{"formula": "reaction Pt(CH2CHCH2)2* → Pt(CH2CHCH2)(CH2CHCH)* + H* on Si-terminated PtSi(011) (axes b < a < c) precovered with 3.8 N(CH3)2 per nm²", "case": "1.58 nm² cell", "xc": "rev-vdW-DF2", "TS C···H distance (bond cleavage) [Å]": 1.66, "imaginary frequency of the transition state (magnitude, rigid slab) [cm^-1]": 450, "Bader charge on the adsorbate in the transition state (net) [e]": -1.42, "zero-point energy contribution to the forward activation barrier [eV]": -0.19}
{"formula": "MgF2 surface with (110) orientation", "case": "reaction Mg(C2H5)* + F* + Zn(C2H5)2(g) → Mg(C2H5)2* + ZnF(C2H5)(g) at a top Mg atom (originally bonded to 5 F), 1.58 nm² cell", "xc": "ωB97M-V//r2SCAN+rVV10", "remark": "not checked against measurements", "ΔE_rxn for the ligand-uptake step [eV]": 2.52}
{"formula": "the reaction RhH(PF3)4* → Rh(PF3)4* + H* on Rh(111) precovered with 7.6 O per nm²", "case": "1.57 nm² cell", "xc": "harmonic transition-state theory on rev-vdW-DF2", "remark": "this method missed its lab check on clean surfaces' barriers; the layer has a lower arrangement that the search missed; the search may have missed a lower arrangement of the layer; may be too fast, as any rise to the separated fragments isn't counted", "log10 of the unblocked reaction probability per gas-surface encounter at 300 °C (no blocking by the layer)": -8.3}
{"formula": "SiBr3 adsorbate on a Mo/Si-terminated (110) slab of tetragonal MoSi2", "xc": "RPBE//rev-vdW-DF2", "remark": "the same calculation in rev-vdW-DF2 missed its lab check", "formation energy relative to HBr(g), SiH4(g) and H2(g) [eV]": -3.00}